DFT results

| Crystal | Space group | System | Functional | Defect formation energy [eV] |
|---|---|---|---|---|
| TiNbRu4Al2 | R-3m | neutral Nb-on-Ti antisite, 32-atom cell, from the pure elements | r2SCAN | 0.28 |